Calculated properties

Ca₂YCu₂ (P4/mbm) was studied in r2SCAN, where its field gradient Vzz (Ca) equals -1.49 ×10²¹ V/m², its field gradient's asymmetry (Ca) equals 0.82, its quadrupole coupling size (Ca) equals 1.47 MHz, its highest NQR line (Ca) equals 0.292 MHz, its field gradient Vzz (Y) equals 2.74 ×10²¹ V/m² and its field gradient's asymmetry (Y) equals 0.00.
Within r2SCAN, YPdAg (I4mm) is found to have a field gradient Vzz (Y) of 0.42 ×10²¹ V/m², a field gradient's asymmetry (Y) of 0.00, a field gradient Vzz (Pd) of -5.36 ×10²¹ V/m², a field gradient's asymmetry (Pd) of 0.00, a quadrupole coupling size (Pd) of 85.5 MHz and a highest NQR line (Pd) of 25.6 MHz.
Within r2SCAN, Pd₂Cu₂Zn₇ (Imm2) is found to have a field gradient Vzz (Pd) of 4.55 ×10²¹ V/m², a field gradient's asymmetry (Pd) of 0.69, a quadrupole coupling size (Pd) of 72.7 MHz and a highest NQR line (Pd) of 20.2 MHz.
Within r2SCAN, LaNiAu (C2/m) is found to have a field gradient Vzz (La) of -5.57 ×10²¹ V/m², a field gradient's asymmetry (La) of 0.76, a quadrupole coupling size (La) of 27.8 MHz, a highest NQR line (La) of 5.59 MHz, a field gradient Vzz (Ni) of -3.28 ×10²¹ V/m² and a field gradient's asymmetry (Ni) of 0.72.
Hf₄ZrGa (C2/m) was studied in r2SCAN, where its field gradient Vzz (Zr) equals 5.06 ×10²¹ V/m², its field gradient's asymmetry (Zr) equals 0.31, its quadrupole coupling size (Zr) equals 21.5 MHz, its highest NQR line (Zr) equals 6.34 MHz, its field gradient Vzz (Ga) equals -2.21 ×10²¹ V/m² and its field gradient's asymmetry (Ga) equals 0.94.
Y₄RuGa (C2/c) was studied in r2SCAN, where its field gradient Vzz (Ru) equals -13.5 ×10²¹ V/m², its field gradient's asymmetry (Ru) equals 0.66, its quadrupole coupling size (Ru) equals 150 MHz, its highest NQR line (Ru) equals 42.0 MHz, its field gradient Vzz (Ga) equals 6.72 ×10²¹ V/m² and its field gradient's asymmetry (Ga) equals 0.10.
BaFe₂O(BO₃)₂ (R32) was studied in r²SCAN+U, where its field gradient Vzz (B) equals 2.63 ×10²¹ V/m², its field gradient's asymmetry (B) equals 0.00, its quadrupole coupling size (B) equals 2.58 MHz and its highest NQR line (B) equals 1.29 MHz.
Within r2SCAN, Fr₂KCuF₆ (Fm3̄m) is found to have a field gradient Vzz (Fr) of 0.00 ×10²¹ V/m², a field gradient Vzz (K) of 0.006 ×10²¹ V/m², a field gradient's asymmetry (K) of 0.00, a quadrupole coupling size (K) of 0.0094 MHz, a highest NQR line (K) of 0.0047 MHz and a field gradient Vzz (Cu) of 0.00 ×10²¹ V/m².
Within r2SCAN, AgGa(SeO4)2 (P-3) is found to have a field gradient Vzz (Ag) of 2.67 ×10²¹ V/m², a field gradient's asymmetry (Ag) of 0.00, a field gradient Vzz (Ga) of -1.01 ×10²¹ V/m², a field gradient's asymmetry (Ga) of 0.00, a quadrupole coupling size (Ga) of 4.17 MHz and a highest NQR line (Ga) of 2.08 MHz.
Within r2SCAN, ZnV₄S₈ (F4̄3m) is found to have a field gradient Vzz (Zn) of 0.00 ×10²¹ V/m², a field gradient Vzz (V) of -0.45 ×10²¹ V/m², a field gradient's asymmetry (V) of 0.00, a quadrupole coupling size (V) of 0.563 MHz and a highest NQR line (V) of 0.121 MHz.
Ti4SiBi2 (I4/mcm) was studied in r2SCAN, where its field gradient Vzz (Bi) equals -11.6 ×10²¹ V/m², its field gradient's asymmetry (Bi) equals 0.11, its quadrupole coupling size (Bi) equals 119 MHz and its highest NQR line (Bi) equals 19.8 MHz.
NiB₂S₄O₁₆ (C2/c) was studied in r²SCAN+U, where its field gradient Vzz (Ni) equals -3.17 ×10²¹ V/m², its field gradient's asymmetry (Ni) equals 0.07, its quadrupole coupling size (Ni) equals 12.4 MHz, its highest NQR line (Ni) equals 6.21 MHz, its field gradient Vzz (B) equals 0.35 ×10²¹ V/m² and its field gradient's asymmetry (B) equals 0.42.
Within r²SCAN+U, GdCrVO₆ (Cc) is found to have a field gradient Vzz (Gd) of -8.02 ×10²¹ V/m², a field gradient's asymmetry (Gd) of 0.96, a quadrupole coupling size (Gd) of 246 MHz, a highest NQR line (Gd) of 141 MHz, a field gradient Vzz (Cr) of -7.57 ×10²¹ V/m² and a field gradient's asymmetry (Cr) of 0.13.
YBiO₂S (P3m1) was studied in r2SCAN, where its field gradient Vzz (S) equals 2.76 ×10²¹ V/m², its field gradient's asymmetry (S) equals 0.00, its quadrupole coupling size (S) equals 4.63 MHz and its highest NQR line (S) equals 2.31 MHz.
KNaSnF6 (P312) was studied in r2SCAN, where its field gradient Vzz (K) equals -0.34 ×10²¹ V/m², its field gradient's asymmetry (K) equals 0.00, its quadrupole coupling size (K) equals 0.489 MHz, its highest NQR line (K) equals 0.245 MHz, its field gradient Vzz (Na) equals 0.58 ×10²¹ V/m² and its field gradient's asymmetry (Na) equals 0.00.
Within r2SCAN, NiRh4CuGa2 (P4/mmm) is found to have a field gradient Vzz (Cu) of 0.46 ×10²¹ V/m², a field gradient's asymmetry (Cu) of 0.00, a quadrupole coupling size (Cu) of 2.44 MHz and a highest NQR line (Cu) of 1.22 MHz.
C₂₈H₂₈Cl₆Fe₂N₄O₂S₂ (P1̄) was studied in r²SCAN+rVV10, where its field gradient Vzz (Fe) equals 10.7 ×10²¹ V/m², its field gradient's asymmetry (Fe) equals 0.23, its field gradient Vzz (O) equals -14.3 ×10²¹ V/m², its field gradient's asymmetry (O) equals 0.33, its quadrupole coupling size (O) equals 8.85 MHz and its highest NQR line (O) equals 2.60 MHz.
BaSb₂F₈ (C2/m) was studied in r²SCAN+rVV10, where its field gradient Vzz (Ba) equals 15.8 ×10²¹ V/m², its field gradient's asymmetry (Ba) equals 0.94, its quadrupole coupling size (Ba) equals 89.9 MHz, its highest NQR line (Ba) equals 51.1 MHz, its field gradient Vzz (Sb) equals -30.2 ×10²¹ V/m² and its field gradient's asymmetry (Sb) equals 0.29.
Within r²SCAN+rVV10, Ba₂PtIn (Cm) is found to have a field gradient Vzz (In) of 14.8 ×10²¹ V/m², a field gradient's asymmetry (In) of 0.94, a quadrupole coupling size (In) of 276 MHz and a highest NQR line (In) of 42.6 MHz.
TlBiMgBr₆ (P3̄1c) was studied in r²SCAN+rVV10, where its field gradient Vzz (Mg) equals -0.10 ×10²¹ V/m², its field gradient's asymmetry (Mg) equals 0.00, its quadrupole coupling size (Mg) equals 0.479 MHz, its highest NQR line (Mg) equals 0.144 MHz, its field gradient Vzz (Br) equals -17.8 ×10²¹ V/m² and its field gradient's asymmetry (Br) equals 0.93.
Within r2SCAN, CrCoRh2 (Pmmm) is found to have a field gradient Vzz (Cr) of -1.79 ×10²¹ V/m², a field gradient's asymmetry (Cr) of 0.53, a quadrupole coupling size (Cr) of 6.49 MHz, a highest NQR line (Cr) of 3.40 MHz, a field gradient Vzz (Co) of 1.32 ×10²¹ V/m² and a field gradient's asymmetry (Co) of 0.31.
CsYZnTe₃ (Cmcm) was studied in r²SCAN+rVV10, where its field gradient Vzz (Cs) equals 3.57 ×10²¹ V/m², its field gradient's asymmetry (Cs) equals 0.42, its quadrupole coupling size (Cs) equals 0.296 MHz, its highest NQR line (Cs) equals 0.062 MHz, its field gradient Vzz (Y) equals 2.89 ×10²¹ V/m² and its field gradient's asymmetry (Y) equals 0.26.
Y₆SnSe₂S₃ (C2/m) was studied in r2SCAN, where its field gradient Vzz (Sn) equals 3.90 ×10²¹ V/m², its field gradient's asymmetry (Sn) equals 0.30, its field gradient Vzz (Se) equals 3.29 ×10²¹ V/m² and its field gradient's asymmetry (Se) equals 0.53.
Within r2SCAN, BaY₂F₈ (I4̄2m) is found to have a field gradient Vzz (Ba) of 4.41 ×10²¹ V/m², a field gradient's asymmetry (Ba) of 0.00, a quadrupole coupling size (Ba) of 25.2 MHz, a highest NQR line (Ba) of 12.6 MHz, a field gradient Vzz (Y) of 5.08 ×10²¹ V/m² and a field gradient's asymmetry (Y) of 0.94.